film of RuB2 (001) on GdTaO4 (11-1) / r²SCAN+rVV10 / shortest film–substrate distance 2.09 Å / interface dipole potential step ΔV -0.42 eV